r2SCAN+rVV10 gives the band of the rock of CH3 bonded to N (mixed with the rock of CH3 bonded to C; the higher in wavenumber of 2 such; 3 modes per cell) at the reacting site after the step N-H* + Hf(NEtMe)4 → N-Hf(NEtMe)3* + HNEtMe on (0001) face of beta-Si₃N₄ carrying 6.0 NH₂ sites and 6.0 NH sites per nm² (1.5 nm² surface cell) (remark: not checked against measurements; the product may have lower forms) an infrared intensity (per cell, field normal to the surface) of 6.9 km/mol.
DFT-PBEsol gives the band of the antisymmetric C-H stretch of CH3 bonded to Si (4 modes per cell) at the reacting site after the step O-H* + SiMe3Cl → O-SiMe2Cl* + CH4 on amorphous SiO₂ surface with 4.1 OH groups per nm² (1.5 nm² surface cell) (remark: not checked against measurements; one small patch, and a learned potential made the glass; the product may have lower forms) an infrared intensity (per cell, field normal to the surface) of 0.3 km/mol.
r2SCAN+rVV10 gives the band of the rock of PH2 bonded to Si (one mode per cell) at the reacting site after the step PH3(g) → PH2* + H* (at two bonded surface atoms (bare Si and bare Si)) on (110)-oriented silicon with hydrogen surface termination outside the reaction site (1.3 nm² surface cell) (remark: not checked against measurements; this method's intensities are noisy on Si and Ge, and weak ones by twofold or more; the product may have lower forms) an infrared intensity (per cell, field normal to the surface) of 0.2 km/mol.
r2SCAN+rVV10 gives the band of the umbrella of GeH3 bonded to Ge (one mode per cell) at the reacting site before the step GeH3* → GeH* + H2(g) (at two bonded surface atoms (Ge-GeH3 and Ge-H)) on (110)-oriented germanium with hydrogen surface termination outside the reaction site (1.4 nm² surface cell) (remark: not checked against measurements; this method's intensities are noisy on Si and Ge, and weak ones by twofold or more) an infrared intensity (per cell, field normal to the surface) of 85 km/mol.
rev-vdW-DF2 gives the band of the antisymmetric C-F stretch of CF bonded to C and two F (mixed with the skeletal bend at C bonded to C and three F; the higher in wavenumber of 2 such; one mode per cell) at the reacting site after the step OH* + CF3COOH → O2CCF3* + H2O on hydroxylated monoclinic HfO₂(-111) with terminal and bridging OH densities of 2.3 and 2.3 nm⁻² respectively (1.3 nm² surface cell) (remark: not checked against measurements; the product may have lower forms) an infrared intensity (per cell, field normal to the surface) of 190 km/mol.